Computed values

La₃RhSe₂ in P3̄m1 / the RPA on formation and cohesion (on r2SCAN's orbitals) / formation energy by the RPA: -1.59 eV per atom
potassium metavanadate in Pbcm / the RPA on formation and cohesion (on r2SCAN's orbitals) / formation energy by the RPA: -2.41 eV per atom; vs experiment: formation enthalpy -1170 kJ/mol, or -2.425 eV/atom (orthorhombic)
HfIrAl in Pnma / the RPA on formation and cohesion (on r2SCAN's orbitals) / formation energy by the RPA: -0.93 eV per atom / cohesive energy by the RPA: 6.54 eV per atom
HfNi₆Si in P4/mmm / the RPA on formation and cohesion (on r2SCAN's orbitals) / formation energy by the RPA: -0.39 eV per atom / cohesive energy by the RPA: 4.94 eV per atom
indium(I) iodide in Cmcm / the RPA on formation and cohesion (on r2SCAN's orbitals) / formation energy by the RPA: -0.56 eV per atom / cohesive energy by the RPA: 2.39 eV per atom; vs experiment: formation enthalpy -116.3 kJ/mol (298 K), cohesive energy 2.35 eV per atom
Al(AsF₆)F₂ in C2/m / the RPA on formation and cohesion (on r2SCAN's orbitals) (remark: from grey As) / formation energy by the RPA: -2.81 eV per atom
Cs₂MgTe₂ in Ibam / the RPA on formation and cohesion (on r2SCAN's orbitals) / formation energy by the RPA: -1.32 eV per atom
LiZn₂ScS₄ in P3m1 / the RPA on formation and cohesion (on r2SCAN's orbitals) / formation energy by the RPA: -1.50 eV per atom / cohesive energy by the RPA: 3.81 eV per atom
ScZnPS in P3m1 / the RPA on formation and cohesion (on r2SCAN's orbitals) / formation energy by the RPA: -1.29 eV per atom / cohesive energy by the RPA: 4.07 eV per atom
(CO2)3(Cl2) in R-3c / the RPA on formation and cohesion (on r2SCAN's orbitals) / formation energy by the RPA: -1.13 eV per atom / cohesive energy by the RPA: 4.62 eV per atom
cubic double perovskite Sr₂AlSbO₆ / the RPA on formation and cohesion (on r2SCAN's orbitals) / formation energy by the RPA: -2.84 eV per atom / cohesive energy by the RPA: 5.21 eV per atom
CoAl2 in Fddd / the RPA on formation and cohesion (on r2SCAN's orbitals) (remark: from ferromagnetic hcp Co) / formation energy by the RPA: -0.38 eV per atom
indium fluoride in R3̄c / the RPA on formation and cohesion (on r2SCAN's orbitals) (remark: from fcc In) / formation energy by the RPA: -2.69 eV per atom; vs experiment: formation enthalpy -1189 kJ/mol, or -3.081 eV/atom
Ca2SCl2 in R-3m / the RPA on formation and cohesion (on r2SCAN's orbitals) / formation energy by the RPA: -2.59 eV per atom / cohesive energy by the RPA: 4.23 eV per atom
SrCa2O3 in P-3m1 / the RPA on formation and cohesion (on r2SCAN's orbitals) / formation energy by the RPA: -3.15 eV per atom / cohesive energy by the RPA: 5.15 eV per atom
manganese tetraboride in Pnnm / the RPA on formation and cohesion (on r2SCAN's orbitals) (remark: from α-Mn) / formation energy by the RPA: -0.22 eV per atom
LaMgGaTe₄ in I222 / the RPA on formation and cohesion (on r2SCAN's orbitals) / formation energy by the RPA: -1.02 eV per atom
LaMgCu4 in F-43m / the RPA on formation and cohesion (on r2SCAN's orbitals) / formation energy by the RPA: -0.16 eV per atom
marcasite FeTe2 in Pnnm / the RPA on formation and cohesion (on r2SCAN's orbitals) / formation energy by the RPA: -0.23 eV per atom / cohesive energy by the RPA: 3.12 eV per atom; vs experiment: formation enthalpy -17.2 kcal/mol (298 K), cohesive energy 3.02 eV per atom (atomization enthalpy at 298 K, from formation enthalpy)
Mg2SiO4 in Fd-3m / the RPA on formation and cohesion (on r2SCAN's orbitals) / formation energy by the RPA: -3.10 eV per atom / cohesive energy by the RPA: 5.53 eV per atom; vs experiment: formation enthalpy -512 kcal/mol (spinel, 298 K)
Y₂ScH₆ in I4/mmm / the RPA on formation and cohesion (on r2SCAN's orbitals) / formation energy by the RPA: -0.71 eV per atom / cohesive energy by the RPA: 3.65 eV per atom
IrIn2 in Fm-3m / the RPA on formation and cohesion (on r2SCAN's orbitals) (remark: from fcc In) / formation energy by the RPA: -0.22 eV per atom
diiridium phosphide in Fm3̄m / the RPA on formation and cohesion (on r2SCAN's orbitals) / formation energy by the RPA: -0.33 eV per atom / cohesive energy by the RPA: 6.27 eV per atom
LiLa₃HfTiO₉ in P1 / the RPA on formation and cohesion (on r2SCAN's orbitals) (remark: from hcp Ti) / formation energy by the RPA: -3.52 eV per atom
antifluorite lithium oxide / the RPA on formation and cohesion (on r2SCAN's orbitals) / formation energy by the RPA: -2.05 eV per atom / cohesive energy by the RPA: 3.82 eV per atom; vs experiment: formation enthalpy -142.4 kcal/mol (fluorite type, 298 K), cohesive energy 278.83 kcal/mol (single crystal, atomization enthalpy at 298.15 K)
chalcopyrite beryllium silicon nitride in I4̄2d / the RPA on formation and cohesion (on r2SCAN's orbitals) / formation energy by the RPA: -1.36 eV per atom / cohesive energy by the RPA: 5.66 eV per atom
beta-tin monosulfide / the RPA on formation and cohesion (on r2SCAN's orbitals) (remark: from white Sn) / formation energy by the RPA: -0.53 eV per atom; vs experiment: SnS (Pnma): formation enthalpy -100 kJ/mol (298 K)
LaPt in Cmcm / the RPA on formation and cohesion (on r2SCAN's orbitals) / formation energy by the RPA: -1.12 eV per atom; vs experiment: formation enthalpy -199 kJ/mol, or -1.03 eV/atom (298 K, high temperature calorimetry)
Ca3GeS2 in Cmcm / the RPA on formation and cohesion (on r2SCAN's orbitals) / formation energy by the RPA: -1.80 eV per atom / cohesive energy by the RPA: 4.13 eV per atom
HfPt₄Al in I4/mmm / the RPA on formation and cohesion (on r2SCAN's orbitals) / formation energy by the RPA: -1.10 eV per atom / cohesive energy by the RPA: 6.41 eV per atom
Sr₂LaTaO₆ in Pc / the RPA on formation and cohesion (on r2SCAN's orbitals) / formation energy by the RPA: -3.35 eV per atom
AlSi2C2N in P63mc / the RPA on formation and cohesion (on r2SCAN's orbitals) / formation energy by the RPA: -0.74 eV per atom / cohesive energy by the RPA: 5.93 eV per atom